DFT results

orthorhombic CdAu$_{2}$SiSe$_{4}$ in Pmn2$_{1}$, orthorhombic by DFT (LDA) (remark: doubtful) => hole mass (harmonic mean over directions) 0.605 m_e
monoclinic B$_{6}$As$_{5}$Sb in Pm, monoclinic by PBEsol+D3(BJ) => hole mass (harmonic mean over directions) 0.243 m_e
tetragonal Zr$_{2}$LaNaO$_{6}$ in P4/mmm, tetragonal by DFT (r2SCAN) (remark: doubtful) => hole mass (harmonic mean over directions) 1.448 m_e
C5RuSe5 in C2/c, at 8 GPa by BEEF-vdW (remark: doubtful) => hole mass (harmonic mean over directions) 0.893 m_e
C7Br9N in Fdd2 by vdW-DF-cx (remark: doubtful) => hole mass (harmonic mean over directions) 5.259 m_e
orthorhombic Mg$_{4}$SSe$_{2}$Te in C222, orthorhombic, ε_[001] = +1.6%, uniaxial by DFT (r2SCAN) => hole mass (harmonic mean over directions) 1.415 m_e, energy relative to the unstrained cell 0.600 meV/atom, uniaxial stress, positive in tension 0.468 GPa
Na2UO4 in Pbam, +1.5% shear strain between [010] and [100] by DFT-PBEsol => hole mass (harmonic mean over directions) 3.440 m_e, energy relative to the unstrained cell 0.272 meV/atom, shear stress 0.413 GPa
monoclinic CoTeCl in P2$_{1}$/m, monoclinic by rev-vdW-DF2 (remark: doubtful) => hole mass (harmonic mean over directions) 1.687 m_e
trigonal BeCd$_{5}$S$_{3}$Se$_{3}$ in P3m1, trigonal by r²SCAN+D3(BJ) => hole mass (harmonic mean over directions) 0.403 m_e
monoclinic ordered Cd$_{0.5}$Hg$_{0.5}$S in P2$_{1}$/m, monoclinic by rev-vdW-DF2 => hole mass (harmonic mean over directions) 0.276 m_e
Ca2PtO4 in Cmmm, at 3 GPa by vdW-DF2 (remark: doubtful) => hole mass (harmonic mean over directions) 1.656 m_e
trigonal AlAsSiS in P3m1, trigonal, (0001) biaxial strain, ε = +1% by LAK => hole mass (harmonic mean over directions) 0.552 m_e, median energy of the optical transitions 5.476 eV
Rb2InBiCl6 in R3, on the lattice of K2InBiCl6 by DFT (r2SCAN) => hole mass (harmonic mean over directions) 0.283 m_e
trigonal Zn$_{3}$STe$_{2}$ in P3m1, trigonal, under uniaxial strain of +1% in the [1-100] direction, other dimensions fixed by PBEsol+D3 => hole mass (harmonic mean over directions) 0.257 m_e
tetragonal Cd$_{3}$BeS$_{4}$ in I-42m, tetragonal, ε_[110] = +2%, uniaxial by AM05 => hole mass (harmonic mean over directions) 0.397 m_e
C8H6N2O2Se4 in P-1, +1.6% biaxial strain in the (100) plane by DFT (LDA) => hole mass (harmonic mean over directions) 0.465 m_e
rhombohedral gallium(II) sulfide (GaS) in R-3m, rhombohedral, (10-10) biaxial strain, ε = -2% by vdW-DF => hole mass (harmonic mean over directions) 0.448 m_e
hexagonal strontium nickelate in P6$_{3}$/mmc, hexagonal, ε$_{biax}$ = +2.4% in the (11-20) plane, all other strains zero by AM05 (remark: doubtful) => hole mass (harmonic mean over directions) 3.295 m_e
orthorhombic GaBaBO$_{4}$ in Pnma, orthorhombic, in the unit cell of PbGaBO$_{4}$ by revTPSS => hole mass (harmonic mean over directions) 2.288 m_e
monoclinic InCdLiSe$_{3}$ in Cm, monoclinic, (010) biaxial strain, ε = +3% by DFT-PBEsol (remark: doubtful) => hole mass (harmonic mean over directions) 0.371 m_e
orthorhombic OsSbP in Pmn2$_{1}$, orthorhombic by mTASK => hole mass (harmonic mean over directions) 0.784 m_e
LaHAt2 in R3m by r²SCAN+D3(BJ) => hole mass (harmonic mean over directions) 1.390 m_e, shear modulus (Hill average) 13.75 GPa, Young's modulus (Hill average) 34.36 GPa, elastic constant C11 66.59 GPa, elastic constant C12 16.46 GPa
chalcopyrite silver aluminum sulfide in I-42d, tetragonal by vdW-DF2 => hole mass (harmonic mean over directions) 1.378 m_e
triclinic Sn$_{3}$Ba$_{8}$GeP$_{8}$ in P1, triclinic, (001) biaxial strain, ε = -2.4% by DFT (r2SCAN) => hole mass (harmonic mean over directions) 0.612 m_e, energy relative to the unstrained cell 9.690 meV/atom, mean in-plane stress, positive in tension -2.050 GPa